SrIr2Ge2 (I4/mmm), (105) surface
functional: r²SCAN
work function: 3.3 eV

GaLiMgPd (F4̄3m), (110) surface plane
functional: r2SCAN+rVV10
work function: 4.1 eV

CuGe₃Y₃ (Imm2), (110) surface plane
functional: r²SCAN
work function: 3.7 eV

ordered Mn₃Ge₀.₅Si₀.₅ (P4/mmm), (112) surface plane
functional: r²SCAN
work function: 4.5 eV

CuNiSb₂ (P3̄m1), (011̄1) surface plane, spin-restricted
functional: r²SCAN
work function: 4.5 eV

B₄OsY (Pbam), (081) surface plane
functional: r2SCAN+rVV10
work function: 4.2 eV

Cu₂SnTe₃ (Cc), (010) surface plane
functional: r2SCAN+rVV10
work function: 5.2 eV

Al₂NZr₃ (P4₁32), (211) surface plane
functional: r²SCAN
work function: 3.4 eV

Co₃FeNb₂ (P6₃/mmc), (213̄0) surface plane
functional: r²SCAN
work function: 4.2 eV

1T-tantalum ditelluride (P3̄m1), (0001) surface plane
functional: rev-vdW-DF2
work function: 4.7 eV

La₃Sn (Pm3̄m), (110) surface plane
functional: r²SCAN
work function: 2.8 eV

Nb₄RuTa₄ (C2/m), (310) surface plane
functional: r²SCAN
work function: 4.6 eV

Co2NiGe2 (Pmma), (112) surface, no spin
functional: PBEsol
work function: 4.7 eV

AuGa₃Sc₄ (P4/mmm), (118) surface plane
functional: r2SCAN+rVV10
work function: 3.6 eV

Ga₃LaPd₂ (P6/mmm), (112̄1) surface plane
functional: PBEsol
work function: 3.9 eV

NiRh₂Ti (P4/mmm), (111) surface plane
functional: r²SCAN
work function: 4.7 eV